Simulation summary

r2SCAN+rVV10 gives As2Se6Sn3 (P-3) a modulus of rigidity of 11.1 GPa, an E-modulus of 30.3 GPa, a Poisson's ratio σ of 0.36, a ρ_calc of 5.32 g cm⁻³, a bulk modulus B of 35.4 GPa and a universal anisotropic index of 3.7.